Simulation summary

Calculations on Sr6ZrO8 [Fm-3m] (at 8 GPa) with DD-RSH-CAM yield a calculated Eg of 7.01 eV. With DFT-HSE06, we obtain for wurtzite AlSb ((0001) in-plane biaxial strain of +1.5%) a calculated Eg of 1.38 eV. In experiments on unstrained AlSb (zincblende, F-43m), the band gap is 1.58 eV (300 K). Calculations on SrGaB2O6 [#148] ((0001) in-plane biaxial strain of -0.5%) with DFT-PBEsol yield a calculated Eg of 0.00 eV. With DFT-r2SCAN, we obtain for YZnPO [#129] a calculated Eg of 1.63 eV.